Calculated properties

Y7Mn8SbTe8O48 in P-1, element: Sb | harmonic phonons (r2SCAN+U, with PBEsol+U's Born charges) | RMS displacement of Sb along one axis at 0 K (r2SCAN+U): 0.0416 angstrom | RMS displacement of Sb along one axis at 298 K (r2SCAN+U): 0.103 angstrom